First-principles data

Task: estimate the r2SCAN result for interstitial He (Heᵢ) in Zn₂Sn₂As₃N (C2).
Answer: interstitial helium binding energy -0.94 eV, change in cell volume induced by one extra helium atom 5.0 Å3 and change in total magnetic moment of the cell on adding one He atom 0.00 μ_B

Task: estimate the r2SCAN result for interstitial He in Ni2NbAl (Fm-3m).
Answer: interstitial helium binding energy -4.31 eV, change in cell volume induced by one extra helium atom 9.7 Å3 and change in total magnetic moment of the cell on adding one He atom 0.00 μ_B

Task: estimate the r2SCAN result for interstitial He in CdRh2O4 (Fd-3m) (remark: in a cell of 14 atoms).
Answer: interstitial helium binding energy -0.97 eV and change in cell volume induced by one extra helium atom 2.0 Å3

Q: What does r2SCAN give for interstitial He (Heᵢ) in strontium dioxide (SrO₂) (I4/mmm) (remark: in a cell of 15 atoms)?
A: The interstitial helium binding energy is -0.72 eV and the change in cell volume induced by one extra helium atom is 22.8 Å3.

Task: estimate the OFR2 result for interstitial He (Heᵢ) in Ti₄N₃ (R3̄m).
Answer: interstitial helium binding energy -2.54 eV, change in cell volume induced by one extra helium atom 3.6 Å3 and change in total magnetic moment of the cell on adding one He atom 0.00 μ_B

Task: estimate the r2SCAN result for interstitial He in Co3Ni (P63/mmc).
Answer: interstitial helium binding energy -4.67 eV, change in cell volume induced by one extra helium atom 9.0 Å3 and change in total magnetic moment of the cell on adding one He atom 1.15 μ_B

Q: What does r2SCAN give for interstitial He (Heᵢ) in Ti₄GaN₂ (Cmcm)?
A: The interstitial helium binding energy is -3.41 eV, the change in cell volume induced by one extra helium atom is 3.6 Å3 and the change in total magnetic moment of the cell on adding one He atom is 0.00 μ_B.

Task: estimate the r2SCAN result for interstitial He (Heᵢ) in Ta₄GaC₂ (Cmcm).
Answer: interstitial helium binding energy -4.16 eV, change in cell volume induced by one extra helium atom 7.7 Å3 and change in total magnetic moment of the cell on adding one He atom 0.00 μ_B

Task: estimate the r2SCAN result for interstitial He (Heᵢ) in ordered Zr₀.₅Ti₂.₅N₂ (C2/m).
Answer: interstitial helium binding energy -2.72 eV, change in cell volume induced by one extra helium atom 4.0 Å3 and change in total magnetic moment of the cell on adding one He atom 0.00 μ_B

Q: What does r2SCAN give for interstitial He (Heᵢ) in cobalt monophosphide (CoP) (Pnma)?
A: The interstitial helium binding energy is -4.00 eV, the change in cell volume induced by one extra helium atom is 7.3 Å3 and the change in total magnetic moment of the cell on adding one He atom is 0.08 μ_B.

Q: What does r2SCAN give for interstitial He (Heᵢ) in ordered In₀.₈₇₅Al₀.₁₂₅P (F4̄3m)?
A: The interstitial helium binding energy is -0.65 eV, the change in cell volume induced by one extra helium atom is 3.3 Å3 and the change in total magnetic moment of the cell on adding one He atom is 0.00 μ_B.

Q: What does r2SCAN give for interstitial He (Heᵢ) in Hf₄N₅ (I4/m)?
A: The interstitial helium binding energy is -0.82 eV, the change in cell volume induced by one extra helium atom is 1.3 Å3 and the change in total magnetic moment of the cell on adding one He atom is 0.00 μ_B.

Q: What does r2SCAN give for interstitial He (Heᵢ) in tantalum monophosphide (TaP) (I4₁md)?
A: The interstitial helium binding energy is -4.19 eV, the change in cell volume induced by one extra helium atom is 6.1 Å3 and the change in total magnetic moment of the cell on adding one He atom is 0.00 μ_B.

Task: estimate the r2SCAN result for interstitial He in Y3TaN4 (Cmmm) (remark: in a cell of 16 atoms).
Answer: interstitial helium binding energy -2.80 eV and change in cell volume induced by one extra helium atom 4.5 Å3

Task: estimate the r2SCAN result for interstitial He (Heᵢ) in TaV₂C₂ (R3̄m).
Answer: interstitial helium binding energy -3.43 eV, change in cell volume induced by one extra helium atom 5.3 Å3 and change in total magnetic moment of the cell on adding one He atom 0.00 μ_B

Q: What does r2SCAN give for interstitial He (Heᵢ) in Cu₈Ge₃ (C2/m) (remark: for that concentration alone, with the framework broken)?
A: The interstitial helium binding energy is -1.29 eV.

Q: What does r2SCAN give for interstitial He in YRh4Ge6 (I-42m)?
A: The interstitial helium binding energy is -1.49 eV, the change in cell volume induced by one extra helium atom is 4.1 Å3 and the change in total magnetic moment of the cell on adding one He atom is 0.00 μ_B.

Task: estimate the r2SCAN result for interstitial He (Heᵢ) in Hf₃Sn (I4/mmm).
Answer: interstitial helium binding energy -3.50 eV, change in cell volume induced by one extra helium atom 7.5 Å3 and change in total magnetic moment of the cell on adding one He atom 0.00 μ_B

Q: What does r2SCAN give for interstitial He (Heᵢ) in Nb₅N₆ (P6₃/mcm)?
A: The interstitial helium binding energy is -0.98 eV, the change in cell volume induced by one extra helium atom is 2.1 Å3 and the change in total magnetic moment of the cell on adding one He atom is 0.00 μ_B.

Task: estimate the r2SCAN result for interstitial He in B2 MnNi (Pm-3m).
Answer: interstitial helium binding energy -4.55 eV, change in cell volume induced by one extra helium atom 8.3 Å3 and change in total magnetic moment of the cell on adding one He atom -1.42 μ_B

Q: What does r2SCAN give for interstitial He (Heᵢ) in Pd₈Cu₂In (C2/m)?
A: The interstitial helium binding energy is -3.24 eV, the change in cell volume induced by one extra helium atom is 9.4 Å3 and the change in total magnetic moment of the cell on adding one He atom is 0.00 μ_B.

Q: What does r2SCAN give for interstitial He (Heᵢ) in CoNi₂ (Immm)?
A: The interstitial helium binding energy is -4.73 eV, the change in cell volume induced by one extra helium atom is 8.0 Å3 and the change in total magnetic moment of the cell on adding one He atom is -0.12 μ_B.

Task: estimate the r2SCAN result for interstitial He (Heᵢ) in ordered Hf₀.₂Zr₀.₈C (I4/mmm).
Answer: interstitial helium binding energy -4.24 eV, change in cell volume induced by one extra helium atom 5.2 Å3 and change in total magnetic moment of the cell on adding one He atom 0.00 μ_B

Q: What does r2SCAN give for interstitial He (Heᵢ) in Sc₄ZnGa₃ (R3̄m) (remark: in a cell of 24 atoms)?
A: The interstitial helium binding energy is -2.62 eV and the change in cell volume induced by one extra helium atom is 9.9 Å3.